Calculations on a nearest-neighbor S_N–Ge_Al pair in 2H-AlN (charge +1, spin 1/2, about Cs symmetry, nucleus: N with 3 Al at 1.88 to 1.92 Å and 1 Ge at 1.90 Å, 1.9 Å from the atom with the most spin, mean of 2 alike) with HSE06 hybrid DFT (remark: this charge is never the stable one) yield a principal ¹⁴N hyperfine value (smallest in size) of 42.0 MHz, a principal ¹⁴N hyperfine value (middle in size) of 42.3 MHz, a principal ¹⁴N hyperfine value (largest in size) of 60.2 MHz and a core-polarization part of the isotropic ¹⁴N hyperfine coupling of -5.26 MHz.